| compound | space group | case | functional | remark | result |
|---|---|---|---|---|---|
| an extra Ru atom in amorphous TiSi2O6 | - | charge -1, Fermi level at mid-gap, mean over cells' lowest sites | HSE06 on r2SCAN geometries | not checked against measurements; a learned potential made the glass | solution energy referenced to the isolated Ru atom -0.08 eV |
| niobium carbide (NbC) | Fm-3m | Au atom occupying a C lattice site | optB86b-vdW on r2SCAN geometries | not checked against measurements | solution energy of Au relative to bulk Au and diamond 4.29 eV |
| an extra Mo atom in amorphous Ta50C25N25 | - | relaxed from the largest voids, mean over sites | r2SCAN | not checked against measurements; a learned potential made the glass; an estimate, as the glass settled further at some sites; the glass settled further at some sites | E_sol (ref. bulk Mo) 0.36 eV |
| tungsten mononitride (WN) | Pm-3m | Ir atom occupying a N lattice site, rich limits set by the pure elements or spontaneous vacancies, ignoring other compounds | r2SCAN | not checked against measurements | Ir impurity formation energy in the W-rich limit, referenced to bulk Ir 3.32 eV; Ir impurity formation energy in the N-rich limit, referenced to bulk Ir 4.27 eV |